DFT results

PBEsol run on AlRu3Ti2 [P4/mmm], +1.2% isotropic strain within the (001) plane (remark: without LO-TO splitting) finished: highest zone-center phonon = 372 cm-1
r²SCAN run on SnCaSr2Te2Se2 [P2/m], +2.4% [001]/[010] shear strain (remark: without LO-TO splitting) finished: highest zone-center phonon = 212 cm-1